Simulation summary

[DFT (PBE)] FeCo2, (0001) film, about 12 Å thick ({111} on the underlying cubic axes), with Pd for the outermost Co (remark: doubtful): net magnetic moment μ = 1.55 μB per atom
[DFT (PBEsol)] Ge1 N4 Si2(010) surface (space group P21/m), film thickness 7.4 Å: surface energy per unit area = 2.62 J/m²
[HSE06@PBE] Al1 Ga1 S1 Se1, 2D sheet (remark: doubtful): ionization potential = 6.48 eV
[DFT (PBE)] ZnFe2O4 (space group I41/amd), neutral Fe-on-Zn antisite, 28-atom cell: average outward displacement of the defect's nearest neighbors = -0.085 Å, maximum host-atom displacement Δr_max = 0.121 Å
[DFT (PBEsol)] N2 O1 Si1 Ti1 (space group Cc): V/N = 14.2 A^3/atom
[DFT-LDA] Al1 As3 Ga1 In2 N1 (space group Pm): excess enthalpy over a mechanical mixture of Pm In2GaAlN4 and Pm In2GaAlAs4 = 66.39 meV per atom
[HSE06 hybrid DFT] scandium aluminum nitride ScAlN2 (space group P3m1), (11-20) surface, film thickness 6.7 Å: ionization potential = 5.05 eV
[DFT (PBEsol)] intermetallic NbCoPb (space group F-43m): V/N = 17.8 A^3/atom
[HSE06@PBE] zinc-blende gallium arsenide(110) surface, film thickness 8.1 Å: computed VBM–CBM gap = 1.67 eV [experiment: bulk GaAs (sphalerite, F-43m): band gap = 1.42 eV (298 K)]
[PBE+D3(BJ)] Ge1 N8 Si5 (space group I-4): computed widest gap in the density of states around E_F = 3.627 eV, computed occupied-unoccupied gap = 3.627 eV
[DFT (PBEsol)] aluminum indium gallium arsenide AlIn2Ga3As6 (space group P31m): density = 5.153 g cm⁻³, average distance from each atom to its closest neighbor = 2.481 Å, lattice constant a = 7.098 Å, unit-cell parameter c = 6.760 Å, avg. distance from In to its 4 NNs = 2.604 Å, avg. distance from Al to its 4 NNs = 2.441 Å
[DFT-LDA] intermetallic Fe2CoCu(110) surface (space group Pmmm), film thickness 4.0 Å: surface energy per unit area = 2.57 J/m²
[DFT (PBEsol)] tantalum niobium nitride TaNbN2 (space group P-6m2), (11-20) surface, film thickness 5.9 Å: surface energy per unit area = 2.88 J/m²
[DFT (PBE)] ZrTiW2N2 (space group Amm2), (010) surface, 3.5 Å film: DOS near E_F (about ±0.2 eV) = 1.066 states/eV per atom
[WC] ScGaYAlN4 (space group Pm), neutral Y-on-Sc antisite, 32-atom cell, from the pure elements (remark: doubtful: it includes the strain energy of another functional's geometry): E_f = 0.51 eV
[DFT (PBE)] Ba2 Nb2 O15 Sr3 Ta2 (space group P3m1) (remark: doubtful: it includes the strain energy of another functional's geometry): ΔE_f = -2.93 eV/atom